First-principles data

Task: estimate the r²SCAN result for a Cu atom occupying a Ga lattice site in 3C-GaP (remark: this charge state isn't settled).
Answer: distance from the Cu atom to its nearest neighbour, P (charge 0) 2.27 Å and displacement of the Cu atom from the lattice site (charge 0) 0.04 Å